First-principles data

An O atom (bonded to 1 In, 1 Ga and 2 Zn; 2.89 Å from the defect) at interstitial H (charge -1; as a hydroxyl; nearest metals Ga at 2.4 Å, Ga at 2.5 Å, Ga at 2.7 Å, In at 2.8 Å and Ga at 2.9 Å) in amorphous InGaZnO4 was studied in LAK on r2SCAN geometries (remark: such values missed their lab check; a learned potential made the glass; it may ionize in a larger cell; metals trap two of the electrons, and in HSE06 such forms are almost never as stable as charge +1), where its ¹⁷O NMR quadrupolar coupling parameter C_Q equals -2.68 MHz.